Calculated properties

Compound  Space group  Case  Theory  Remark  Result
Pb2OClI  C2/m, No. 12  sulfur substituting for oxygen, 1 out of 6  r2SCAN  -  lattice constant a 6.403 Å; lattice constant b 13.62 Å; lattice constant c 6.694 Å; mean distance from the doped site to its 4 nearest neighbours 2.715 Å; change in volume per atom 4.237 %
Ti2PtNiGe2  P-4m2, No. 115  bismuth substituting for germanium, 1 out of 8  r²SCAN+SOC  doubtful: it includes the strain energy of another functional's geometry  substitution energy 1.93 eV